First-principles data

At the r²SCAN+rVV10 level, Ag3VTe4 (Pmn21) shows an Ag 4d PDOS per atom integrated over occupied states of 9.9, a DOS-weighted average of E − E$_{VBM}$ over occupied Ag 4d states of -4.32 eV, a V 3d PDOS per atom integrated over occupied states of 3.8, a DOS-weighted average of E − E$_{VBM}$ over occupied V 3d states of -2.09 eV, a Te 5s PDOS per atom integrated over occupied states of 1.8 and a DOS-weighted average of E − E$_{VBM}$ over occupied Te 5s states of -11.35 eV.
According to r²SCAN+U, Ba$_{2}$NbVO$_{6}$ (I4/mmm, #139) has an O 2p PDOS per atom integrated over occupied states of 5.1 and a DOS-weighted average of E − E$_{VBM}$ over occupied O 2p states of -3.48 eV.
According to r2SCAN meta-GGA, Nb$_{2}$Ir$_{2}$SnGe (Pm, #6) has a Sn 5p PDOS per atom integrated over occupied states of 2.9, a DOS-weighted average of E − E$_{VBM}$ over occupied Sn 5p states of -2.96 eV, a Ge 4s PDOS per atom integrated over occupied states of 1.4, a DOS-weighted average of E − E$_{VBM}$ over occupied Ge 4s states of -8.82 eV, a Ge 4p PDOS per atom integrated over occupied states of 3.0 and a DOS-weighted average of E − E$_{VBM}$ over occupied Ge 4p states of -3.03 eV.
At the r2SCAN meta-GGA level, TaPt$_{8}$ (I4/mmm, #139) shows a Ta 5d PDOS per atom integrated over occupied states of 3.7, a tantalum 5d band centre (filled states only, Fermi level at zero) of -4.12 eV, a Pt 5d PDOS per atom integrated over occupied states of 8.9 and a platinum 5d band centre (filled states only, Fermi level at zero) of -3.61 eV.
At the r2SCAN meta-GGA level, Ca10(AsO4)6Se (P-3) shows an As 4s PDOS per atom integrated over occupied states of 0.5, a DOS-weighted average of E − E$_{VBM}$ over occupied As 4s states of -8.99 eV, an As 4p PDOS per atom integrated over occupied states of 1.2, a DOS-weighted average of E − E$_{VBM}$ over occupied As 4p states of -5.56 eV, an O 2p PDOS per atom integrated over occupied states of 5.1 and a DOS-weighted average of E − E$_{VBM}$ over occupied O 2p states of -3.26 eV.
According to r²SCAN+U, PbCo$_{2}$SbO$_{6}$ (R3, #146) has a Pb 6s PDOS per atom integrated over occupied states of 1.9, a DOS-weighted average of E − E$_{VBM}$ over occupied Pb 6s states of -5.80 eV, a Pb 6p PDOS per atom integrated over occupied states of 0.8, a DOS-weighted average of E − E$_{VBM}$ over occupied Pb 6p states of -3.58 eV, a Co 3d PDOS per atom integrated over occupied states of 7.2 and a DOS-weighted average of E − E$_{VBM}$ over occupied Co 3d states of -2.33 eV.
According to r2SCAN meta-GGA, Er$_{2}$Mg (I4/mmm, #139) has an Er 5d PDOS per atom integrated over occupied states of 2.3 and an erbium 5d band centre (filled states only, Fermi level at zero) of -1.05 eV.
At the r2SCAN meta-GGA level, CaPtTeO$_{6}$ (P$\bar{3}$1c, #163) shows an O 2p PDOS per atom integrated over occupied states of 5.0 and a DOS-weighted average of E − E$_{VBM}$ over occupied O 2p states of -3.27 eV.
According to r²SCAN+rVV10, Ba$_{2}$MgThS$_{5}$ (Cmc2$_{1}$, #36) has a Ba 5p PDOS per atom integrated over occupied states of 6.0, a DOS-weighted average of E − E$_{VBM}$ over occupied Ba 5p states of -11.56 eV, a Th 6d PDOS per atom integrated over occupied states of 2.3, a Th 5f PDOS per atom integrated over occupied states of 0.7, a DOS-weighted average of E − E$_{VBM}$ over occupied Th 5f states of -1.10 eV and a S 3p PDOS per atom integrated over occupied states of 5.1.
At the r2SCAN meta-GGA level, Ba3Pt2Ga9 (Immm) shows a Ba 5p PDOS per atom integrated over occupied states of 5.9, a barium 5p band centre (filled states only, Fermi level at zero) of -13.86 eV, a Pt 5d PDOS per atom integrated over occupied states of 9.0, a platinum 5d band centre (filled states only, Fermi level at zero) of -3.64 eV, a Ga 4s PDOS per atom integrated over occupied states of 1.2 and a gallium 4s band centre (filled states only, Fermi level at zero) of -6.31 eV.
At the r2SCAN meta-GGA level, Zr$_{2}$TiRh$_{5}$ (Pbam, #55) shows a Zr 4d PDOS per atom integrated over occupied states of 2.9, a zirconium 4d band centre (filled states only, Fermi level at zero) of -3.08 eV, a Ti 3d PDOS per atom integrated over occupied states of 2.6, a titanium 3d band centre (filled states only, Fermi level at zero) of -2.68 eV, a Rh 4d PDOS per atom integrated over occupied states of 8.3 and a rhodium 4d band centre (filled states only, Fermi level at zero) of -2.81 eV.
At the r²SCAN+rVV10 level, CsAuSe$_{2}$ (P4/mbm, #127) shows a Cs 5p PDOS per atom integrated over occupied states of 6.0, a DOS-weighted average of E − E$_{VBM}$ over occupied Cs 5p states of -8.02 eV, an Au 5d PDOS per atom integrated over occupied states of 9.2, a DOS-weighted average of E − E$_{VBM}$ over occupied Au 5d states of -4.21 eV, a Se 4p PDOS per atom integrated over occupied states of 4.7 and a DOS-weighted average of E − E$_{VBM}$ over occupied Se 4p states of -1.98 eV.
According to r²SCAN+U, Ba$_{4}$Fe$_{2}$WMoO$_{12}$ (C2, #5) has a Mo 4d PDOS per atom integrated over occupied states of 3.3, a DOS-weighted average of E − E$_{VBM}$ over occupied Mo 4d states of -5.41 eV, an O 2p PDOS per atom integrated over occupied states of 5.1 and a DOS-weighted average of E − E$_{VBM}$ over occupied O 2p states of -3.51 eV.
According to r²SCAN+rVV10, Rb$_{3}$NbPo$_{4}$ (I$\bar{4}$3m, #217) has a Rb 4p PDOS per atom integrated over occupied states of 6.0, a DOS-weighted average of E − E$_{VBM}$ over occupied Rb 4p states of -11.22 eV, a Nb 4d PDOS per atom integrated over occupied states of 4.0, a DOS-weighted average of E − E$_{VBM}$ over occupied Nb 4d states of -1.76 eV, a Po 6p PDOS per atom integrated over occupied states of 4.7 and a DOS-weighted average of E − E$_{VBM}$ over occupied Po 6p states of -1.35 eV.
At the r²SCAN+rVV10 level, C20H18N2O2S2 (P-1) shows a N 2p PDOS per atom integrated over occupied states of 3.5, a DOS-weighted average of E − E$_{VBM}$ over occupied N 2p states of -6.54 eV, a S 3p PDOS per atom integrated over occupied states of 3.8 and a DOS-weighted average of E − E$_{VBM}$ over occupied S 3p states of -3.29 eV.
According to r2SCAN meta-GGA, Y$_{2}$Ni (Pnma, #62) has an Y 4d PDOS per atom integrated over occupied states of 2.2, an yttrium 4d band centre (filled states only, Fermi level at zero) of -1.47 eV, a Ni 3d PDOS per atom integrated over occupied states of 8.9 and a nickel 3d band centre (filled states only, Fermi level at zero) of -1.85 eV.
According to r²SCAN+rVV10, BaRhAs (P213) has an As 4p PDOS per atom integrated over occupied states of 4.0 and an arsenic 4p band centre (filled states only, Fermi level at zero) of -3.33 eV.
At the r2SCAN meta-GGA level, GdFeSi (P4/nmm, #129) shows a Gd 5d PDOS per atom integrated over occupied states of 2.3, a gadolinium 5d band centre (filled states only, Fermi level at zero) of -2.03 eV, a Gd 4f PDOS per atom integrated over occupied states of 7.0, a gadolinium 4f band centre (filled states only, Fermi level at zero) of -5.00 eV, a Fe 3d PDOS per atom integrated over occupied states of 6.7 and an iron 3d band centre (filled states only, Fermi level at zero) of -2.68 eV.
According to r²SCAN+rVV10, RbAuUSeS$_{2}$ (Cmcm, #63) has a Rb 4p PDOS per atom integrated over occupied states of 6.0, a DOS-weighted average of E − E$_{VBM}$ over occupied Rb 4p states of -11.39 eV, an Au 5d PDOS per atom integrated over occupied states of 9.5, a DOS-weighted average of E − E$_{VBM}$ over occupied Au 5d states of -4.33 eV, a U 6d PDOS per atom integrated over occupied states of 2.4 and a U 5f PDOS per atom integrated over occupied states of 2.9.
At the r2SCAN meta-GGA level, La$_{2}$CuAg (Pmc2$_{1}$, #26) shows a La 5d PDOS per atom integrated over occupied states of 2.3, a lanthanum 5d band centre (filled states only, Fermi level at zero) of -1.57 eV, a La 4f PDOS per atom integrated over occupied states of 0.1, a lanthanum 4f band centre (filled states only, Fermi level at zero) of -1.56 eV, a Cu 3d PDOS per atom integrated over occupied states of 9.7 and a copper 3d band centre (filled states only, Fermi level at zero) of -3.10 eV.
At the r2SCAN meta-GGA level, W$_{2}$CrIr$_{9}$ (P4/mmm, #123) shows a W 5d PDOS per atom integrated over occupied states of 4.8, a tungsten 5d band centre (filled states only, Fermi level at zero) of -4.15 eV, a Cr 3d PDOS per atom integrated over occupied states of 4.9, a chromium 3d band centre (filled states only, Fermi level at zero) of -2.25 eV, an Ir 5d PDOS per atom integrated over occupied states of 7.9 and an iridium 5d band centre (filled states only, Fermi level at zero) of -3.86 eV.
According to r²SCAN+rVV10, RbLaMnS$_{3}$ (Cmcm, #63) has a Rb 4p PDOS per atom integrated over occupied states of 6.0, a DOS-weighted average of E − E$_{VBM}$ over occupied Rb 4p states of -10.41 eV, a La 5d PDOS per atom integrated over occupied states of 1.8, a La 4f PDOS per atom integrated over occupied states of 0.2, a DOS-weighted average of E − E$_{VBM}$ over occupied La 4f states of -1.33 eV and a Mn 3d PDOS per atom integrated over occupied states of 5.4.
At the r2SCAN meta-GGA level, ScCo5P3 (Pnma) shows a Sc 3d PDOS per atom integrated over occupied states of 2.1, a scandium 3d band centre (filled states only, Fermi level at zero) of -3.00 eV, a Co 3d PDOS per atom integrated over occupied states of 7.9, a cobalt 3d band centre (filled states only, Fermi level at zero) of -2.32 eV, a P 3p PDOS per atom integrated over occupied states of 3.8 and a phosphorus 3p band centre (filled states only, Fermi level at zero) of -5.57 eV.
At the r2SCAN meta-GGA level, Ir2CuB2 (I4/mmm) shows an Ir 5d PDOS per atom integrated over occupied states of 7.8, an iridium 5d band centre (filled states only, Fermi level at zero) of -3.81 eV, a Cu 3d PDOS per atom integrated over occupied states of 9.7, a copper 3d band centre (filled states only, Fermi level at zero) of -2.58 eV, a B 2p PDOS per atom integrated over occupied states of 2.4 and a boron 2p band centre (filled states only, Fermi level at zero) of -5.84 eV.
At the r²SCAN+rVV10 level, Rb$_{2}$LaPaS$_{4}$ (P2/m, #10) shows a Rb 4p PDOS per atom integrated over occupied states of 6.0, a rubidium 4p band centre (filled states only, Fermi level at zero) of -12.66 eV, a La 5d PDOS per atom integrated over occupied states of 1.8, a La 4f PDOS per atom integrated over occupied states of 0.2, a lanthanum 4f band centre (filled states only, Fermi level at zero) of -3.38 eV and a Pa 6d PDOS per atom integrated over occupied states of 2.3.
At the r²SCAN+rVV10 level, C$_{10}$H$_{21}$Br$_{2}$N$_{3}$ (P2$_{1}$, #4) shows a Br 4p PDOS per atom integrated over occupied states of 5.7 and a DOS-weighted average of E − E$_{VBM}$ over occupied Br 4p states of -0.24 eV.
According to r2SCAN meta-GGA, Sc$_{3}$AgAl$_{2}$ (P4/mmm, #123) has a Sc 3d PDOS per atom integrated over occupied states of 1.9, a scandium 3d band centre (filled states only, Fermi level at zero) of -1.72 eV, an Ag 4d PDOS per atom integrated over occupied states of 9.7, a silver 4d band centre (filled states only, Fermi level at zero) of -5.30 eV, an Al 3p PDOS per atom integrated over occupied states of 2.5 and an aluminum 3p band centre (filled states only, Fermi level at zero) of -2.50 eV.
According to r2SCAN meta-GGA, YNi4B (P6/mmm) has an Y 4d PDOS per atom integrated over occupied states of 2.2, an yttrium 4d band centre (filled states only, Fermi level at zero) of -2.98 eV, a Ni 3d PDOS per atom integrated over occupied states of 8.8, a nickel 3d band centre (filled states only, Fermi level at zero) of -2.16 eV, a B 2p PDOS per atom integrated over occupied states of 2.7 and a boron 2p band centre (filled states only, Fermi level at zero) of -4.52 eV.
At the r2SCAN meta-GGA level, La$_{2}$CuZnO$_{6}$ (R$\bar{3}$, #148) shows a Zn 3d PDOS per atom integrated over occupied states of 9.8, a zinc 3d band centre (filled states only, Fermi level at zero) of -5.77 eV, an O 2p PDOS per atom integrated over occupied states of 4.9 and an oxygen 2p band centre (filled states only, Fermi level at zero) of -2.77 eV.
According to r2SCAN meta-GGA, Ni$_{2}$SbTe$_{3}$ (C2/m, #12) has a Te 5s PDOS per atom integrated over occupied states of 1.9, a tellurium 5s band centre (filled states only, Fermi level at zero) of -11.87 eV, a Te 5p PDOS per atom integrated over occupied states of 4.2 and a tellurium 5p band centre (filled states only, Fermi level at zero) of -3.68 eV.
At the r2SCAN meta-GGA level, FeCu$_{4}$Au$_{5}$ (P4/mmm, #123) shows a Fe 3d PDOS per atom integrated over occupied states of 6.6, an iron 3d band centre (filled states only, Fermi level at zero) of -3.22 eV, a Cu 3d PDOS per atom integrated over occupied states of 9.8, a copper 3d band centre (filled states only, Fermi level at zero) of -2.52 eV, an Au 5d PDOS per atom integrated over occupied states of 9.7 and a gold 5d band centre (filled states only, Fermi level at zero) of -4.96 eV.
According to r²SCAN+U, Ba$_{2}$V$_{2}$O$_{5}$ (P4/mmm, #123) has a Ba 5p PDOS per atom integrated over occupied states of 5.9, a barium 5p band centre (filled states only, Fermi level at zero) of -12.51 eV, a V 3d PDOS per atom integrated over occupied states of 3.2, a vanadium 3d band centre (filled states only, Fermi level at zero) of -2.83 eV, an O 2p PDOS per atom integrated over occupied states of 5.1 and an oxygen 2p band centre (filled states only, Fermi level at zero) of -4.08 eV.